Crystal & Symmetry & Functional & Hole effective mass mh* harmonically averaged over directions [m0] \\
\hline
TiGeO4 & Pmmm & PBE & 1.785 \\
Al₆SbAs₅ & P3m1 & PBEsol & 0.279 \\